Computed values

Crystal; System; Method; Remark; Potential energy U, with U = 0 for the slab at rest and the projectile infinitely far away [eV]
bare W(100); one impact of a neutral 25 eV He atom, incident along the normal, on a line that passes 1.46 Å from W at the top and 1.59 Å from W at the top, slab at 0 K, at the moment of the greatest force on the projectile; RPBE on r2SCAN geometries; "not checked against measurements; one trajectory, not a mean"; 21.54
clean (111)-oriented platinum surface; one impact of a neutral 14.3 eV Xe atom, polar angle of incidence 45°, impact parameters of 1.72 Å and 1.99 Å with respect to two first-layer Pt atoms, surface temperature 0 K, evaluated when the force on the projectile peaks; RPBE on r2SCAN geometries; "not checked against measurements; one trajectory, not a mean"; 4.57
bare (-111)-oriented monoclinic HfO2 surface; one impact of a neutral 25 eV Ar atom, incident along the normal, on a line that passes 0.83 Å from O 1.0 Å below the top and 1.46 Å from Hf 1.5 Å below the top, slab at 0 K, at the moment of the greatest force on the projectile; DFT (r2SCAN); "not checked against measurements; one trajectory, not a mean"; 14.16
clean (111)-oriented copper surface; one impact of a neutral 25 eV H atom, incident along the normal, on a line that passes 0.71 Å from Cu at the top and 1.90 Å from Cu at the top, slab at 0 K, at the moment of the greatest force on the projectile; RPBE on r2SCAN geometries; "not checked against measurements; one trajectory, not a mean; leaves out the loss to the electrons, which may be larger"; 10.53
graphite (0001) substrate; one impact of a neutral 5 eV Ar atom, polar angle of incidence 60°, impact parameters of 1.74 Å and 1.03 Å with respect to two first-layer C atoms, surface temperature 0 K, evaluated when the force on the projectile peaks; PBEsol on r2SCAN geometries; "not checked against measurements; one trajectory, not a mean"; 0.88
bare Si(100), with buckled dimers (p(2×2)); one impact of a neutral 15 eV Ar atom, incident along the normal, aimed at a point 0.1 Å from the middle of the widest gap between the top atoms, on a line that passes 2.00 Å from Si 1.4 Å below the top and 0.10 Å from Si 2.7 Å below the top, slab at 0 K, at the moment of the greatest force on the projectile; r2SCAN+rVV10 on r2SCAN geometries; "not checked against measurements; one trajectory, not a mean"; 9.09
amorphous SiO2 with 1.4 free OH per nm²; one impact of a neutral 25 eV H atom, incident along the normal, aimed at a point 0.1 Å from the highest Si atom, on a line that passes 1.28 Å from O at the top and 1.96 Å from H 0.1 Å above the top, slab at 0 K, at the moment of the greatest force on the projectile; RPBE on r2SCAN geometries; "not checked against measurements; the pseudopotentials make the closest collision's repulsion too low; one trajectory, not a mean; a learned potential made the glass"; 23.86
monolayer MoS2; one impact of a neutral 5 eV Cl atom, incident along the normal, aimed at a point 0.1 Å from the highest Mo atom, on a line that passes 1.77 Å from S at the top and 1.80 Å from S at the top, slab at 0 K, at the moment of the greatest force on the projectile; DFT (r2SCAN); "not checked against measurements; one trajectory, not a mean"; 3.64